crystal; space group; theory; result
SrTeF6; C2/m; r²SCAN shifted to the HSE06 gap; "index of refraction at 26° to the a-axis for a wavelength of 589 nm 1.67; n (E ∥ b, λ = 589 nm) 1.68; 589 nm refractive index for polarization 45° off the c-axis 1.72"
BaCeGeO5; C2/c; r²SCAN shifted to the HSE06 gap; "index of refraction at 11° to the a-axis for a wavelength of 589 nm 1.87; n (E ∥ b, λ = 589 nm) 1.91; 589 nm refractive index for polarization 11° off the c-axis 1.97"
C16H17IN2O3; P-1; r²SCAN+rVV10 shifted to the HSE06 gap; "index of refraction at 22° to the a-axis for a wavelength of 589 nm 1.54; 589 nm refractive index for polarization 49° off the c-axis 1.90; index of refraction at 589 nm along a principal axis tilted 30° from b 2.02"
CaCsAsO4; P21/m; r²SCAN shifted to the HSE06 gap; "n (E ∥ b, λ = 589 nm) 1.66; 589 nm refractive index for polarization 34° off the c-axis 1.67; index of refraction at 17° to the a-axis for a wavelength of 589 nm 1.69"